Calculated properties

β-(AlₓIn₁₋ₓ)₂O₃ (x = 0.75)/β-Al₀.₇₅In₀.₅Ga₀.₇₅O₃ interface, (010) orientation, at the in-plane lattice constant of β-Al₀.₇₅In₀.₅Ga₀.₇₅O₃ | a dielectric-dependent hybrid + spin-orbit coupling (remark: this method failed a lab check: barrier for holes) | valence band offset ΔEv (positive if lower in β-Al₀.₇₅In₀.₅Ga₀.₇₅O₃): -0.241 eV
CuBSe₂ (110) grown on Cs₂O (0001) | r2SCAN+rVV10 with HSE06 band edges | valence band offset ΔEv (positive if lower in Cs₂O): -0.94 eV | conduction band offset ΔEc (positive if lower in Cs₂O): -0.87 eV
TiAl₃ (101)/TiGe₂ (111) junction | r2SCAN+rVV10 | interface separation energy: 3.09 J/m^2 | smallest cross-interface atomic separation: 2.47 Å | contact potential difference Φ(TiAl₃) − Φ(TiGe₂): 0.01 eV
indium replacing silicon at the interface between ZrSi₂(010) and Si(001), 1.69×10¹⁴ atoms/cm² | hybrid DFT (HSE06) (remark: the contact is strongly strained; an idealized interface; the same calculation in r2SCAN failed its lab check) | relative energy when substituting for Si in the bulk-like region of Si (main interface site = 0): 1.09 eV | substitutional impurity energy in the third atomic plane of silicon, referenced to the principal interface site: 0.58 eV | energy difference ΔE (Si site in the 2nd ZrSi₂ atomic plane minus main interfacial site): 0.00 eV | energy at the Si site in bulk ZrSi₂ relative to the main interface site: -0.33 eV